DFT results

compound	space group	theory	remark	result
TaV2C2	R-3m	RPA@r2SCAN	-	ΔHf -0.58 eV per atom
orthorhombic YSc4AlN6	Pmmm	PET-OMAD-S+D3(BJ) (machine-learned potential)	-	bulk modulus B0 204 GPa
trigonal CoAs2O6	P-31m	HSE06	not the ground state	frequency of the lowest Γ-point optical mode (negative values denote imaginary frequencies) 172.1 1/cm
monoclinic NiAg3	C2/m	PBEsol	-	length of lattice vector a 4.828 Å; length of lattice vector b 2.780 Å; c-axis lattice parameter 9.142 Å; mass density 10.51 g/cc; mean nearest-neighbour (NN) spacing 2.679 Å; mean separation ⟨d⟩ between silver and its 12 closest neighbors 2.795 Å